Crystal, System, Method, Remark, Result
substitutional fluorine impurity (F_O) in an amorphous oxide of Ga and Zn in the atomic ratio 2:1, "at an O site originally bonded to Ga at 1.89 Å, Ga at 1.93 Å, Ga at 1.96 Å, Fermi level at the conduction band minimum, against ½F2 and ½O2", HSE06, a learned potential made the glass; not checked against measurements; one site in one model, charged-state formation energy (q = +1) -0.52 eV
N_O in amorphous In-Ga-Zn-O (In:Ga:Zn = 3:2:1), "at an O site originally bonded to Ga at 2.00 Å, In at 2.15 Å, In at 2.17 Å, In at 2.23 Å, Fermi level at the conduction band minimum, against ½N2 and ½O2", r2SCAN, "a learned potential made the glass; not checked against measurements, and a related check on crystals missed; one site in one model", charged-state formation energy (q = +1) 5.74 eV; charged-state formation energy (q = -1) 4.43 eV